{"formula": "1T-VSe2", "sg": "P-3m1", "xc": "r2SCAN+D3(BJ)", "mean density of states in a window of roughly ±0.4 eV centred on E_F [states/eV per atom]": 0.583, "electron spin polarization in an energy window around E_F [%]": 78.43, "maximum site-projected spin moment [μ_B]": 1.313}
{"formula": "Hf3PdNiAuAl3", "sg": "P3", "case": "neutral Hf-site vacancy, 27 atoms/cell", "xc": "HSE06 hybrid DFT", "mean density of states in a window of roughly ±0.4 eV centred on E_F [states/eV per atom]": 0.420}
{"formula": "TaRu3B", "sg": "Pm-3m", "case": "neutral Ta-on-Ru antisite defect, 35 atoms/cell", "xc": "GGA-PBEsol", "mean density of states in a window of roughly ±0.4 eV centred on E_F [states/eV per atom]": 0.427}
{"formula": "Cu3Pd5Sn3", "sg": "Cm", "xc": "HSE06 hybrid DFT", "mean density of states in a window of roughly ±0.4 eV centred on E_F [states/eV per atom]": 0.277}
{"formula": "Ta4Nb3V", "sg": "P4/mmm", "xc": "GGA-PBEsol", "mean density of states in a window of roughly ±0.4 eV centred on E_F [states/eV per atom]": 1.400}
{"formula": "WTi3Mo2C6", "sg": "C2/m", "xc": "vdW-DF3-opt2", "mean density of states in a window of roughly ±0.4 eV centred on E_F [states/eV per atom]": 0.341}
{"formula": "Ca2CuO3", "sg": "Immm", "xc": "DFT-LDA", "mean density of states in a window of roughly ±0.4 eV centred on E_F [states/eV per atom]": 0.128}
{"formula": "Nb4AlC2", "sg": "Cmcm", "case": "Cd incorporated on the Al sublattice, 1 in every 4 substituted", "xc": "HSE06 hybrid DFT", "mean density of states in a window of roughly ±0.4 eV centred on E_F [states/eV per atom]": 0.338}
{"formula": "Sr2Ru3O8", "sg": "C2/m", "xc": "r2SCAN meta-GGA", "mean density of states in a window of roughly ±0.4 eV centred on E_F [states/eV per atom]": 0.280, "electron spin polarization in an energy window around E_F [%]": -89.39, "maximum site-projected spin moment [μ_B]": 1.307}
{"formula": "In3Au3PdSn2", "sg": "P3m1", "case": "neutral In-site vacancy (4-fold site), 36 atoms/cell", "xc": "HSE06 hybrid DFT", "mean density of states in a window of roughly ±0.4 eV centred on E_F [states/eV per atom]": 0.321}
{"formula": "SrPt2Zn3", "sg": "P6/mmm", "case": "neutral Sr interstitial, 36-atom cell", "xc": "HSE06 hybrid DFT", "mean density of states in a window of roughly ±0.4 eV centred on E_F [states/eV per atom]": 0.334}
{"formula": "Ti4Nb4Rh", "sg": "I4/mmm", "case": "neutral Ti-site vacancy, 27 atoms/cell", "xc": "GGA-PBEsol", "mean density of states in a window of roughly ±0.4 eV centred on E_F [states/eV per atom]": 1.293}
{"formula": "Zr4Ni7Ge6", "sg": "Im-3m", "case": "Ga substituting for Ge, 1 in 12", "xc": "r2SCAN+SOC", "mean density of states in a window of roughly ±0.4 eV centred on E_F [states/eV per atom]": 0.749}
{"formula": "BaIrGa6", "sg": "P4/mmm", "case": "neutral Ga-on-Ir antisite defect, 32 atoms/cell", "xc": "r2SCAN meta-GGA", "mean density of states in a window of roughly ±0.4 eV centred on E_F [states/eV per atom]": 0.324}
{"formula": "Hf3Ti2In3", "sg": "P63/mcm", "case": "Mg incorporated on the In sublattice, doped with 16.7% magnesium", "xc": "GAM", "mean density of states in a window of roughly ±0.4 eV centred on E_F [states/eV per atom]": 1.187}
{"formula": "Zr2TiMoC4", "sg": "R3m", "case": "B incorporated on the C sublattice (next to 3 Mo and 3 Zr), 1 in every 16 substituted", "xc": "HSE12s", "mean density of states in a window of roughly ±0.4 eV centred on E_F [states/eV per atom]": 0.180}
{"formula": "BaSrPtZn", "sg": "R3m", "case": "Mg incorporated on the Sr sublattice, 1 in every 7 substituted", "xc": "GGA-PBEsol", "mean density of states in a window of roughly ±0.4 eV centred on E_F [states/eV per atom]": 0.698}
{"formula": "CoSe", "sg": "P-3m1", "case": "As incorporated on the Se sublattice, 1 in every 18 substituted", "xc": "MGGAC", "mean density of states in a window of roughly ±0.4 eV centred on E_F [states/eV per atom]": 0.950}
{"formula": "GaGe2Bi", "sg": "I-42d", "xc": "r2SCAN+SOC", "mean density of states in a window of roughly ±0.4 eV centred on E_F [states/eV per atom]": 0.112}
{"formula": "CaHf2Ni9", "sg": "C2/m", "case": "Pt incorporated on the Ni sublattice (site 2 of 3), 1 in every 27 substituted", "xc": "r2SCAN+rVV10", "mean density of states in a window of roughly ±0.4 eV centred on E_F [states/eV per atom]": 0.856, "electron spin polarization in an energy window around E_F [%]": -25.90, "maximum site-projected spin moment [μ_B]": 0.328}
{"formula": "Mg5Sc6Al", "sg": "Cmmm", "case": "neutral H interstitial, 36-atom cell", "xc": "HSE06 hybrid DFT", "mean density of states in a window of roughly ±0.4 eV centred on E_F [states/eV per atom]": 0.660}
{"formula": "Gd2BiO2", "sg": "I4/mmm", "xc": "PBEsol+SOC", "mean density of states in a window of roughly ±0.4 eV centred on E_F [states/eV per atom]": 0.217, "maximum site-projected spin moment [μ_B]": 6.718, "largest single-atom μ_orb (magnitude) [μ_B]": 0.038}
{"formula": "Hf2GaAs3", "sg": "P-4m2", "case": "Hg incorporated on the Ga sublattice, 1 in every 8 substituted", "xc": "r2SCAN meta-GGA", "mean density of states in a window of roughly ±0.4 eV centred on E_F [states/eV per atom]": 0.333}
{"formula": "Ta3Nb4N7", "sg": "Amm2", "case": "O incorporated on the N sublattice (site 1 of 7), doped with 7.14% oxygen", "xc": "GGA-PBEsol", "mean density of states in a window of roughly ±0.4 eV centred on E_F [states/eV per atom]": 0.138}
{"formula": "SrLa3Al8", "sg": "Cm", "case": "neutral La-site vacancy (next to 12 Al, 1 La and 3 Sr), 36 atoms/cell", "xc": "GGA-PBEsol", "mean density of states in a window of roughly ±0.4 eV centred on E_F [states/eV per atom]": 0.559}
{"formula": "Ti5Nb2Au", "sg": "I4/mmm", "case": "W incorporated on the Ti sublattice (next to 8 Ti), 1 in every 20 substituted", "xc": "rev-vdW-DF2", "mean density of states in a window of roughly ±0.4 eV centred on E_F [states/eV per atom]": 1.426}
{"formula": "Sr7Bi3O2", "sg": "I4/mmm", "case": "neutral Bi-on-Sr antisite (site 3 of 3), 24-atom cell", "xc": "r2SCAN meta-GGA", "mean density of states in a window of roughly ±0.4 eV centred on E_F [states/eV per atom]": 0.174}
{"formula": "Fe2Bi5O12", "sg": "P-1", "case": "S incorporated on the O sublattice (site 3 of 4), 1 in every 24 substituted", "xc": "r2SCAN meta-GGA", "remark": "not the ground state", "mean density of states in a window of roughly ±0.4 eV centred on E_F [states/eV per atom]": 0.146, "electron spin polarization in an energy window around E_F [%]": -13.95, "M_tot per cell [μ_B]": 11.98, "maximum site-projected spin moment [μ_B]": 3.146}
{"formula": "Rb2KAs", "sg": "P63/mmc", "xc": "GGA-PBEsol", "mean density of states in a window of roughly ±0.4 eV centred on E_F [states/eV per atom]": 0.775}
{"formula": "Be12Ti", "sg": "C2/m", "xc": "LAK", "mean density of states in a window of roughly ±0.4 eV centred on E_F [states/eV per atom]": 0.192}
{"formula": "CuAuO2", "sg": "I4122", "case": "Ge incorporated on the Au sublattice, 1 in every 8 substituted", "xc": "r2SCAN meta-GGA", "mean density of states in a window of roughly ±0.4 eV centred on E_F [states/eV per atom]": 0.447}
{"formula": "Ru2CoAl3", "sg": "P4/nmm", "xc": "GGA-PBEsol", "mean density of states in a window of roughly ±0.4 eV centred on E_F [states/eV per atom]": 0.682}